- clean Mo(110), N atom (bonded to H, and to 3 Mo of the surface) of intact adsorbed NH, θ = 0.89 nm⁻²: PBEsol ΔSCF on r2SCAN+rVV10 geometries (remark: not checked against measurements) core-level N 1s binding-energy shift (relative to N bonded to 3 H in gaseous NH3, after adding the adsorbate-free surface's work function) -3.30 eV
- theta-Al2O3, magnesium atom occupying an aluminum lattice site neighboring a silicon atom occupying an aluminum lattice site, charge +1, spin 1/2, on the Al site with 4 O at a mean 1.77 Å and the Al site with 6 O at a mean 1.93 Å, about C1 symmetry, nucleus: Al with 4 O at 1.73 to 1.83 Å, 1.83 Å from the atom with the most spin: HSE06 (remark: HSE06, which gave the structure, may spread the hole too far) quadrupole coupling eQVzz/h of ²⁷Al 10.8 MHz, field-gradient asymmetry η 0.23, net spin on the atom (in its Voronoi cell) -0.004 electrons, net s spin on the atom (in its PAW sphere) -0.003 electrons, net p spin on the atom (in its PAW sphere) -0.005 electrons, net d spin on the atom (in its PAW sphere) 0.001 electrons
- 4H-SiC, beryllium atom occupying a carbon lattice site, 4H polytype, charge -1, spin 1/2, on the quasi-cubic site of C, about Cs symmetry, nucleus: Si with 3 C at 1.90 to 1.91 Å and 1 Be at 1.97 Å, 1.97 Å from the atom with the most spin, mean of 2 alike: DD-PBE0 on HSE06 geometries (remark: the isotropic part lacks core polarization) isotropic ²⁹Si hyperfine coupling a 24.0 MHz, axial ²⁹Si hyperfine coupling b (A∥ = a + 2b) 0.68 MHz
- monoclinic ZrO2 [P21/c], Al on Zr's site next to Y on Zr's site, charge -2, atom: Y with 7 O at 2.17 to 2.43 Å, part of the defect: HSE06 ΔSCF on r2SCAN geometries (remark: such values missed their lab check, which had only other elements) core-level Y 3d binding-energy shift (relative to Y on Zr's site at charge -1) 0.10 eV
- extra Ag atom in amorphous hydrogenated SiC (SiC:H) containing 42% H, charge q = 0, average of all cells: r²SCAN (remark: the glass is a bond-switching model) net spin moment (at the start of migration) 1 μB, distance from Ag to its nearest atom (at the start of migration) 2.00 Å, strain energy of the glass (at the start of migration) 0.39 eV
- Mg3CdTe4 [#215], aluminum atom occupying a cadmium lattice site, chemically ordered alloy: HSE06 (remark: spin-orbit coupling matters here, and is left out; the host's gap may be too narrow; this method missed its lab check) transition level above valence band (+1/-1) 2.58 eV, transition level below conduction band (+1/-1) 0.17 eV
- K_Ta substitutional defect in amorphous Ta50C25N25, arithmetic mean over sites: r²SCAN (remark: a learned potential made the glass) Bader charge of K 0.59 e, Bader volume of K 13.5 Å³, magnetic moment of K 0 μB, distance from K to its nearest atom 2.40 Å
- a-In–Ga–Zn–O with cation ratio In:Ga:Zn = 1:2:1, Zn atom (bonded to 4 O at 1.90 to 2.17 Å), quenched structure 7, no defects: r2SCAN with semicore states (remark: such values missed their lab check; a learned potential made the glass) quadrupole coupling C_Q of ⁶⁷Zn 27.3 MHz
- CH3NH(ads) → CH2NH(ads) + H(ads) on Al/Cu-terminated η2-CuAl(001) in the b < c < a axis setting: r2SCAN+rVV10//rev-vdW-DF2 (remark: not checked against measurements) reaction energy (each species adsorbed separately) 0.47 eV
- CHOH on Ir(211) in the presence of preadsorbed EtCp (1.6 ligands/nm²), A = 1.82 nm²: rev-vdW-DF2 (remark: this method missed its lab check on clean surfaces; the clean surface's cell may differ in width) change in adsorption energy from the clean surface (positive if weaker) -0.03 eV
- CHCCHCHCO adsorbate on Pt(111): optB88-vdW//rev-vdW-DF2 (remark: the same calculation in rev-vdW-DF2 missed its lab check) formation energy (against CH4(g), H2O(g) and H2(g)) 5.65 eV
- pristine Cu2O(111), N atom (in C8H21N2Si; bonded to 2 C and Si) of reacted SiH2(NEt2)2 (split into C8H21N2Si (on Cu and O) and H (on Cu)), θ = 0.81 nm⁻²: HSE06 ΔSCF on r2SCAN+rVV10 geometries (remark: not checked against measurements; another termination may be more stable; the surface is metastable, as it has a lower form; includes a rearrangement of the slab; other products may be lower) core-level N 1s binding-energy shift (relative to N bonded to 2 C and Si in gaseous SiH2(NEt2)2) 0.43 eV
- metathesis reaction SiH2ClCH3 + AlH3 → SiH3Cl + AlH2(CH3) in the gas phase: ωB97X-D3(BJ) reaction entropy at 298 K and 1 bar 16.2 J/(mol K), zero-point contribution to the reaction enthalpy 0.8 kJ/mol
- reaction Rh(EtCp)(cod)* + H* → Rh(cod)* + EtCpH* on Rh(211), EtCpH: 1-ethylcyclopentadiene, cod: 1,5-cyclooctadiene: RPBE//rev-vdW-DF2 (remark: an adsorbate's ring lies on the surface, and has nearly left its metal; the saddle is only one stage's, and another may be higher; a lower path, on which other bonds change too, may exist; the barrier may be far too high, as the path may not begin at the reactant's lowest pose; DFT didn't follow the whole path) activation barrier from the separately adsorbed reactants 1.04 eV
- amorphous In-Zn oxide (In:Zn = 1:1), O atom (neighbours In at 2.07 Å (which has 5 O), In at 2.21 Å (6 O), In at 2.26 Å (6 O), In at 2.51 Å (5 O); 2.67 Å from the defect) at an O vacancy (charge 0; the missing O was bonded to 4 In; nearest metals In at 1.4 Å, In at 2.0 Å, In at 2.4 Å, In at 2.5 Å and Zn at 3.3 Å): LAK on r2SCAN geometries (remark: such values missed their lab check; a learned potential made the glass) quadrupole coupling C_Q of ¹⁷O -2.46 MHz, field-gradient asymmetry η 0.44
- gaseous SnH3(SiH3), name: trihydrido(silyl)tin: binary-encounter-Bethe (BEB) theory on Hartree-Fock orbitals with an ωB97M-V threshold (remark: this method missed its lab check) peak total electron-impact ionization cross section 9.73 Å²
- subsurface interstitial O under the Si-terminated TaSi2(10-12) surface, the most weakly bound atom of an adsorbed layer of 9.8 O atoms/nm² (10 per cell), with the others left on the surface, most stable site up to 2.15 Å deep: rev-vdW-DF2 (remark: this method missed its lab check on pure metals; reference state: metastable, as a structure with one of the layer's atoms under the surface lies lower) energy relative to O on the surface -0.22 eV
- diamond-cubic Ge [Fd-3m], interstitial Cr, at the measured lattice, charge +1, spin 5/2, about Td symmetry, nucleus: Ge with 4 Ge at 2.45 Å, 4.71 Å from the atom with the most spin, mean of 12 alike: HSE06 net spin on the atom (in its Voronoi cell) 0.006 electrons, net s spin on the atom (in its PAW sphere) 0.002 electrons, net p spin on the atom (in its PAW sphere) 0.001 electrons
- baddeleyite-type HfO2, tin atom occupying a hafnium lattice site neighboring a tantalum atom occupying a hafnium lattice site, μ_tot(q = -2) = 1 μB, μ_tot(q = -3) = 2 μB: DD-r2SCAN (remark: the pair isn't bound at some charges; such values missed their lab check) relaxation energy (charge -2, from the geometry of charge -3) 0.89 eV, Huang Rhys factor (charge -2, from the geometry of charge -3) 17, effective phonon energy (charge -2, along the -2/-3 configuration coordinate) 43 meV, relaxation energy (charge -3, from the geometry of charge -2) 0.82 eV, Huang Rhys factor (charge -3, from the geometry of charge -2) 16, effective phonon energy (charge -3, along the -2/-3 configuration coordinate) 41 meV
- luzonite-type Ga3AlAs4, zinc atom occupying a gallium lattice site, alloy with ordered site occupancies, growth conditions best suited to forming the defect, μ_Zn − μ_Zn(elemental) = -0.22 eV, μ_Ga − μ_Ga(elemental) = -0.68 eV: r2SCAN with HSE06 band edges + a hydrogenic model with r2SCAN's band mass (remark: not checked against measurements) formation energy with Fermi level at valence band top (charge 0) 0.64 eV
- single W adatom on Al(111) with 0.25 ML Zn substituted into the top layer: r2SCAN+rVV10 (remark: not checked against measurements; a lower route may have been missed; a lower site may have been missed; the adatom is metastable, as it's lower once it enters or rearranges the surface; it may sink or react before it hops; the adatom is partly embedded, or the surface buckles under it; functionals disagree on its spin; the added element's arrangement is assumed) hopping diffusion barrier in the easiest direction 0.507 eV, barrier for exchange with a surface atom 0.000 eV
- GaP [#186], B4 structure: r²SCAN lattice constant a 3.843 Å, lattice constant c 6.337 Å
- OH-terminated α-cristobalite SiO2(101) with 4.9 OH nm⁻² as single silanols, reaction O-H* + B(OiPr)3 → O-B(OiPr)2* + iPrOH (first ligand exchange), simulation cell of area 1.63 nm²: r2SCAN+rVV10 zero-point correction to the activation barrier (from the adsorbed state) -0.12 eV, zero-point correction to the transition-state energy (relative to the separated reactants) -0.13 eV, zero-point correction to the adsorption energy before reaction -0.01 eV, zero-point correction to the reaction energy (from the separated reactants to the separated products) -0.01 eV
- hexagonal La2O3, zirconium atom occupying a lanthanum lattice site neighboring an oxygen self-interstitial, charge 0, spin 1/2, about Cs symmetry, nucleus: La with 8 O at 2.38 to 2.98 Å, 2.98 Å from the atom with the most spin, mean of 2 alike: r2SCAN on HSE06 geometries (remark: this charge is never the stable one) net spin on the atom (in its Voronoi cell) -0.008 electrons
- SiH3(NH2) + H2O2 → SiH2(OH)(NH2) + H2O (in water), undissociated solutes at 1 mol L⁻¹ in pure water, no explicit solvent molecules: ωB97M-V/SMD//B3LYP-D4 (remark: checked against only a few measurements) Gibbs energy of reaction at 25 °C -439.5 kJ/mol, electronic energy of reaction -455.3 kJ/mol
- 4-atom Mg cluster on the bare ZrN(100) surface, putative global minimum, unreacted with the surface: r2SCAN+rVV10 (remark: this method missed its lab check; the program warned about an electronic state) energy to detach one atom as an isolated adatom 0.87 eV
- the gas-phase dissociative ionization e⁻ + CoCp(CO)(OH2) → Co(CO)(OH2)⁺ + Cp + 2 e⁻: r2SCAN-D4//ωB97X-D3(BJ) (remark: not checked against measurements; a ground state's spin is unsure) thermochemical threshold energy at 0 K 9.37 eV
- diamond cubic Si [Fd-3m], Au on Si's site next to S on Si's site, charge +1, spin 1, about C3v symmetry, nucleus: Si with 4 Si at 2.34 to 2.36 Å, 3.85 Å from the atom with the most spin, mean of 6 alike: r2SCAN on HSE06 geometries (remark: the ground state is unsure; the isotropic part lacks core polarization) isotropic ²⁹Si hyperfine coupling a -10.1 MHz, axial ²⁹Si hyperfine coupling b (A∥ = a + 2b) -2.10 MHz
- a-In–Ga–Zn–O with cation ratio In:Ga:Zn = 3:2:1, In atom (bonded to 5 O; 3.74 Å from the defect) at an O vacancy (charge 0; the missing O was bonded to 3 In and 1 Ga; nearest metals In at 1.9 Å, In at 2.1 Å, In at 2.4 Å, Ga at 2.4 Å and Ga at 3.7 Å): r²SCAN (remark: such values missed their lab check, which had only other elements; a learned potential made the glass; it may ionize in a larger cell; the sign means little, as η is near 1) quadrupole coupling C_Q of ¹¹⁵In -182 MHz, field-gradient asymmetry η 0.99
- a-In–Ga–Zn–O with cation ratio In:Ga:Zn = 1:1:4, Zn atom (neighbours O at 1.90, 1.95, 2.01 and 2.06 Å; nearest metal Zn at 2.81 Å; 4.79 Å from the defect) at an O vacancy holding one H (charge 0; as H on metal; the missing O was bonded to 1 In and 2 Zn; nearest metals Zn at 1.6 Å, In at 2.1 Å, In at 2.5 Å, Ga at 3.0 Å and Zn at 3.0 Å): LAK on r2SCAN geometries (remark: a learned potential made the glass; this form is never the stable one in HSE06) net s spin on the atom (in its PAW sphere) 0.003 electrons, net p spin on the atom (in its PAW sphere) 0.003 electrons, net d spin on the atom (in its PAW sphere) 0.001 electrons
- the aqueous cleavage of the Cd-Se bond of Cd(OH)(H2O)2-SeH (a cluster model of CdSe) by HCl, 3 further explicit waters, etchant at 1 mol/L, its parts already together, a path on which the metal first binds the new group: ωB97M-V/C-PCM//B3LYP-D4 (remark: this method missed its lab check; the change with temperature is unreliable; the metal has fewer neighbors than in many solids, so may react far more easily than its film; the metal may hold too few waters; ωB97M-V's barriers on metals are below measured ones) log10 of the Eyring rate per bond in s⁻¹ (80 °C, 1 mol/L of preassociated etchant) 5.8
- gaseous trifluoroacetic acid (CF3COOH), C atom (bonded to 2 O and C), in the isolated-molecule limit: CCSD(T) with a fixed core hole on r2SCAN+rVV10 geometries core-level C 1s binding-energy shift (relative to C bonded to 4 H in gaseous CH4) 5.70 eV